DFT results

- Zr6C3N (C2): LDA electronic density of states near the Fermi level (within about 0.4 eV) 0.485 states/eV per atom
- Ti2MoAu (Fm-3m), neutral Ti vacancy, 32-atom cell: HSE06 electronic density of states near the Fermi level (within about 0.4 eV) 0.596 states/eV per atom
- hexagonal silver fluoride (P6<sub>3</sub>/mmc), (10-10) face, 13.2 Å slab: PBEsol work function Φ 5.60 eV
- CrP2, (100) film, about 7 Å thick: PBEsol+DMFT largest local d moment surviving at long times in the paramagnet 0.391 Bohr magnetons, largest instantaneous d-shell magnetic moment 1.940 Bohr magnetons, mass enhancement m*/m 1.323
- monoclinic Ag<sub>3</sub>Ba<sub>2</sub>CuO<sub>4</sub> (C2/m): HSE06 calculated electronic band gap 3.03 eV
- hexagonal AlPt<sub>5</sub> (P-62m), (10-10) face, 16.6 Å slab: r2SCAN electronic density of states near the Fermi level (within about 0.2 eV) 0.975 states/eV per atom
- tetragonal AuBaMg<sub>2</sub>Si (I4mm), (100) face, 6.8 Å slab: rMS-RPBEl (remark: doubtful) electronic density of states near the Fermi level (within about 0.2 eV) 0.561 states/eV per atom
- tetragonal Ca<sub>4</sub>Sr<sub>3</sub> (I4/mmm), neutral strontium vacancy (next to 6 Ca and 8 Sr), 35-atom supercell, Ca-rich conditions: r2SCAN energy of formation 1.04 eV
- tetragonal ordered Mg<sub>0.4</sub>Zn<sub>0.6</sub>S<sub>0.8</sub>Se<sub>0.2</sub> (I-4m2), (100) face, 3.9 Å slab: PBEsol+D3(BJ) (remark: doubtful: it includes the strain energy of another functional's geometry) specific surface energy 0.74 J/m^2
- tetragonal MgPtRh<sub>2</sub> (P4/mmm), palladium-for-rhodium substitution, substitution level 1/16: HISS electronic density of states near the Fermi level (within about 0.4 eV) 0.432 states/eV per atom
- Tl3PO4 (P63): mBEEF calculated largest eigenvalue gap in the neighborhood of the Fermi level 2.966 eV, calculated ε(lowest unoccupied) − ε(highest occupied) 2.966 eV
- tetragonal C<sub>2</sub>ClCsN<sub>2</sub>Ni (I4/mmm), gold-for-nickel substitution (next to 4 C), substitution level 1/4: PBEsol+DMFT largest local d moment surviving at long times in the paramagnet 1.812 Bohr magnetons, largest instantaneous d-shell magnetic moment 1.880 Bohr magnetons
- monoclinic Nb<sub>8</sub>Ta<sub>3</sub> (C2/m), neutral antisite tantalum on the niobium sublattice (next to 3 Nb and 5 Ta), 33-atom supercell, Ta-rich conditions: PET-MAD-S 1.6 (machine-learned potential) energy of formation 0.00 eV
- hexagonal Al<sub>2</sub>C (P6<sub>3</sub>/mmc), (11-20) face, 9.3 Å slab: HSE06 (remark: doubtful: it includes the strain energy of another functional's geometry) specific surface energy 1.76 J/m^2
- triclinic IrNi<sub>16</sub>RhTa<sub>4</sub> (P-1): PBEsol calculated electronic band gap 0.00 eV
- RuRh2Al3 (P4/mmm), neutral B interstitial, 24-atom cell, from the pure elements: r2SCAN+SOC energy of formation 2.27 eV